Calculated properties

crystal, system, functional, remark, result
amorphous 1:1:4 indium-gallium-zinc oxide, "O atom (neighbours Ga at 1.87 Å (which has 4 O), Zn at 1.89 Å (4 O), Zn at 1.96 Å (3 O); 2.84 Å from the defect) at an O vacancy (charge +1; the missing O was bonded to 1 In and 2 Zn; nearest metals Zn at 1.8 Å, In at 1.9 Å, Zn at 1.9 Å, Zn at 2.9 Å and In at 3.0 Å)", r²SCAN, not checked against measurements; a learned potential made the glass; this form is never the stable one in HSE06, ¹⁷O Fermi contact term -26.7 MHz; principal value of A(¹⁷O) with the smallest magnitude -14.6 MHz; principal ¹⁷O hyperfine coupling constant of intermediate magnitude -14.6 MHz; ¹⁷O hyperfine tensor eigenvalue of greatest magnitude -51.0 MHz
vitreous ZrSiO₄, "reaction Si-O + H2O → Si-OH + H-O of one molecule with one Si-O bond, at one 1.62 Å bond picked for a low product, with the attacked Si bonded to 4 O, and the leaving O to 1 Si and 2 Zr at angles of 90° and 171° to the bond", r2SCAN+rVV10, this method missed its lab check on reaction energies; a learned potential made the glass; other bonds change too; the search is unsure in glasses with a metal; the attacked bond doesn't fully break, "reaction free energy (25 °C, 1 bar of each gas) -0.39 eV; reaction free energy (400 °C, 1 bar of each gas) 0.26 eV; reaction free energy (900 °C, 1 bar of each gas) 1.07 eV"
amorphous-phase InGaZnO₄, "O atom (bonded to 1 In and 2 Ga; 3.32 Å from the defect) at an O vacancy (charge 0; the missing O was bonded to 2 In and 1 Zn; nearest metals In at 1.7 Å, In at 2.0 Å, Zn at 2.6 Å, Ga at 3.4 Å and Ga at 3.7 Å)", LAK on r2SCAN geometries, such values missed their lab check; a learned potential made the glass, NQCC C_Q for ¹⁷O 5.16 MHz
dipolar dissociation (DD) channel e⁻ + CHF₂CF₂ → [CF₂]⁻ + [CHF₂]⁺ + e⁻ (gas phase), "parent molecule: 1,1,2,2-tetrafluoroethyl radical", ωB97M-V//ωB97X-D3(BJ), not checked against measurements, thermodynamic energy threshold E_thr at 0 K 10.70 eV
Si adatom on Rh(111) precovered with 7.9 CO per nm², 1.01 nm² cell, rev-vdW-DF2, this method missed its lab check on clean surfaces, formation energy relative to SiH₄(g) and H₂(g) -0.91 eV; coverage-induced change in adsorption energy from the clean surface (positive if weaker) 0.58 eV
"Br-adsorbed Ir(111) (θ = 7.9 Br/nm², initially adsorbate-free surface)", "reaction 1/2 Br2(g) → Br(surface), 0.76 nm² cell", rev-vdW-DF2//r2SCAN+rVV10, r2SCAN+rVV10 missed its lab check, average ΔE of reaction over the coverage range from zero to the present coverage -1.49 eV; mean reaction energy between 5.2 nm⁻² and this coverage -1.05 eV
reaction Mo(N(CH3)2)2(NH)* → Mo(HN(CH3)2)(N(CH3)2)N* on Mo/N-terminated β-Mo2N(001), -, harmonic transition-state theory on rev-vdW-DF2, this method missed its lab check on barriers, log10 of the forward rate constant in s⁻¹ at 200 °C -0.5; log10 of the forward rate constant in s⁻¹ at 300 °C 2.2; log10 of the forward rate constant in s⁻¹ at 400 °C 4.1; log10 of the reverse rate constant in s⁻¹ at 300 °C 5.1
gaseous TiMeCl⁻, "doublet, anion of: chloro(methyl)titanium", ωB97M-V//ωB97X-D3(BJ), a ground state's spin is unsure, ΔE_elec (quartet − doublet) 0.20 eV
CO₂(ads) → CO(ads) + O(ads) on Ru(0001) with a preadsorbed CO density of 9.8 nm⁻², 1.02 nm² cell, harmonic transition-state theory on RPBE//rev-vdW-DF2, "the barrier may be too high, as the path starts above the reactants' lowest state; any barrier to entering the layer is left out", "common logarithm of the reaction probability per surface collision from the gas phase at 300 °C, layer blocking not included -16.3"
polar orthorhombic (Pca21) ZrO2, "clamped to the polar phase's (001) plane at +3% biaxial strain, in its own lowest orientation", GGA-PBEsol, not checked against measurements, energy relative to the polar orthorhombic Pca2_1 film -18.0 meV per formula unit
gas-phase reaction WF₆ + HI → WF₅I + HF, -, r2SCAN-D4//ωB97X-D3(BJ), "the same calculation in ωB97M-V missed its lab check on activation energies; part of the path wasn't followed, so the barrier may be higher", enthalpy barrier at 298 K with respect to the free reactants on the singlet potential energy surface 108.4 kJ mol⁻¹
gaseous TaI3, name: tantalum triiodide, ωB97M-V//ωB97X-D3(BJ), -, Ta(5d) character of the attached electron's orbital at the anion's equilibrium geometry 81 %; I(5p) character of the attached electron's orbital at the anion's equilibrium geometry 15 %; r.m.s. radius of the attached electron's orbital in the geometry-optimised anion 1.7 Å